First-principles data

HgCu2SbSe2S2 (space group Cm, monoclinic), (2+2) SL / PBEsol / spectral reflectance at 589 nm 37.77 % / n at 589 nm 3.255 / Im(ñ) at 589 nm 1.679 / n at 193 nm 1.724 / Im(ñ) at 193 nm 1.920
Pb2Bi2S5, sheet, two layers, parallel, S over a deeper S / rev-vdW-DF2 / conduction band minimum below the vacuum level 5.45 eV